Simulation summary

optB86b-vdW predicts that orthorhombic FeSr$_2$O$_3$ (space group Immm, No. 71) has a DOS near E$_F$ (about ±0.2 eV) of 0.462 states/eV per atom, a spin polarisation near the Fermi level of -78.39 % and a largest local spin magnetic moment μ$_{spin}$ of 2.381 Bohr magnetons. As measured, FeSr2O3 (phase not stated) has an ordered moment of 3.1 μB (for Fe). BEEF-vdW predicts that tetragonal TaHf$_3$C$_4$ (space group I4/mmm, No. 139) has a DOS near E$_F$ (about ±0.2 eV) of 0.196 states/eV per atom. SCAN gives fluorite-type Sn$_2$Pt (under biaxial strain of -1.2% in the (110) plane) a DOS near E$_F$ (about ±0.2 eV) of 0.303 states/eV per atom and a mean carrier speed at the Fermi energy of 8.938 10⁵ m/s. r²SCAN predicts that orthorhombic Au$_5$Pd (space group Cmmm, No. 65) has a DOS near E$_F$ (about ±0.2 eV) of 0.294 states/eV per atom. rMS-RPBEl gives Hf4NiAl (space group I422) a DOS near E$_F$ (about ±0.2 eV) of 1.116 states/eV per atom. N12 gives cubic GaIr$_2$Zn (space group Fm-3m, No. 225) (fixed ZnCo$_2$Ga cell) a DOS near E$_F$ (about ±0.2 eV) of 0.185 states/eV per atom and a mean carrier speed at the Fermi energy of 11.76 10⁵ m/s. PBEsol gives ScTiW4 (space group F-43m) a DOS near E$_F$ (about ±0.2 eV) of 0.721 states/eV per atom, a G$_{VRH}$ of 82.07 GPa, a Hill Young's modulus E$_H$ of 218.0 GPa, an elastic constant C$_{11}$ of 296.7 GPa, an elastic constant C$_{12}$ of 168.8 GPa and an elastic constant C$_{44}$ of 96.94 GPa. r²SCAN predicts that rhombohedral Sn$_2$AuSb (space group R-3m, No. 166) has a DOS near E$_F$ (about ±0.2 eV) of 0.395 states/eV per atom, a mean carrier speed at the Fermi energy of 10.31 10⁵ m/s, an orientationally averaged unscreened plasma frequency of 7.578 eV, an unscreened plasma frequency along c of 7.762 eV, a ρ$_{0λ}$ averaged over transport directions of 11.14 10⁻¹⁶ Ω m² and a resistivity–mean free path product in the basal plane of 11.54 10⁻¹⁶ Ω m². vdW-DF-cx gives NbZrTa2Si2 (space group Fmm2) a DOS near E$_F$ (about ±0.2 eV) of 0.628 states/eV per atom. optB88-vdW gives orthorhombic Ag$_4$TiY (space group Cmmm, No. 65) a DOS near E$_F$ (about ±0.2 eV) of 0.623 states/eV per atom, a spin polarisation near the Fermi level of 26.70 % and a largest local spin magnetic moment μ$_{spin}$ of 0.772 Bohr magnetons. r²SCAN gives tetragonal ZnCr$_6$Si (space group P4/mmm, No. 123) (remark: doubtful) a DOS near E$_F$ (about ±0.2 eV) of 0.325 states/eV per atom, a spin polarisation near the Fermi level of -83.51 % and a largest local spin magnetic moment μ$_{spin}$ of 2.785 Bohr magnetons. HSE06 predicts that SrYPtGa (space group Amm2) has a DOS near E$_F$ (about ±0.2 eV) of 0.491 states/eV per atom, a mean carrier speed at the Fermi energy of 4.270 10⁵ m/s, a G$_{VRH}$ of 22.97 GPa, a Hill Young's modulus E$_H$ of 59.95 GPa, a Poisson's ratio from the Hill-averaged bulk and shear moduli of 0.305 and a polycrystalline longitudinal sound velocity of 3.434 km/s. AM05 gives orthorhombic CrB$_4$ (space group Immm, No. 71) (uniaxial strain ∥ [100]: +1.6%) a DOS near E$_F$ (about ±0.2 eV) of 0.123 states/eV per atom. rSCAN predicts that cubic RhRuHfMg (space group F-43m, No. 216) has a DOS near E$_F$ (about ±0.2 eV) of 0.530 states/eV per atom and a mean carrier speed at the Fermi energy of 5.899 10⁵ m/s. AM05 predicts that trigonal Ti$_2$YN$_3$ (space group P-3m1, No. 164) has a DOS near E$_F$ (about ±0.2 eV) of 0.345 states/eV per atom. r²SCAN gives hexagonal Ga$_2$PtRuTi$_2$ (space group P-6m2, No. 187) a DOS near E$_F$ (about ±0.2 eV) of 0.542 states/eV per atom, an orientationally averaged unscreened plasma frequency of 4.519 eV, an unscreened plasma energy in the basal plane of 4.306 eV, an unscreened plasma frequency along c of 4.919 eV, a ρ$_{0λ}$ averaged over transport directions of 11.57 10⁻¹⁶ Ω m² and a resistivity–mean free path product in the basal plane of 13.37 10⁻¹⁶ Ω m². HSE06 gives hexagonal AlZr$_5$C$_2$ (space group P-6m2, No. 187) a DOS near E$_F$ (about ±0.2 eV) of 0.301 states/eV per atom. HSE06 gives orthorhombic IrB (space group Cmcm, No. 63) (fixed NiB cell) a DOS near E$_F$ (about ±0.2 eV) of 0.177 states/eV per atom and a mean carrier speed at the Fermi energy of 7.749 10⁵ m/s. HISS predicts that MoS3 (space group Imma) has a DOS near E$_F$ (about ±0.2 eV) of 0.471 states/eV per atom. rev-vdW-DF2 predicts that CuZnGe (space group F-43m) has a DOS near E$_F$ (about ±0.2 eV) of 0.324 states/eV per atom and a mean carrier speed at the Fermi energy of 10.75 10⁵ m/s. rVV10+SOC gives cubic GaCuIrMg (space group F-43m, No. 216) a DOS near E$_F$ (about ±0.2 eV) of 0.396 states/eV per atom, a mean carrier speed at the Fermi energy of 7.159 10⁵ m/s, a G$_{VRH}$ of 23.72 GPa, a Hill Young's modulus E$_H$ of 67.02 GPa, an elastic constant C$_{11}$ of 130.5 GPa and an elastic constant C$_{12}$ of 127.4 GPa. PBEsol gives hexagonal Al$_3$CuMg$_3$Ge$_2$ (space group P-62m, No. 189) a DOS near E$_F$ (about ±0.2 eV) of 0.303 states/eV per atom, a G$_{VRH}$ of 43.06 GPa, a Hill Young's modulus E$_H$ of 108.2 GPa, an elastic constant C$_{11}$ of 139.5 GPa, an elastic constant C$_{12}$ of 49.73 GPa and an elastic constant C$_{13}$ of 36.74 GPa. r2SCAN-L predicts that trigonal Zr$_4$CN$_3$ (space group P-3m1, No. 164) has a DOS near E$_F$ (about ±0.2 eV) of 0.275 states/eV per atom. HSE06 gives trigonal ZrLa$_2$N$_3$ (space group P-3m1, No. 164) a DOS near E$_F$ (about ±0.2 eV) of 0.199 states/eV per atom, a G$_{VRH}$ of 99.07 GPa, a Hill Young's modulus E$_H$ of 249.1 GPa, an elastic constant C$_{11}$ of 278.8 GPa, an elastic constant C$_{12}$ of 93.34 GPa and an elastic constant C$_{13}$ of 118.2 GPa.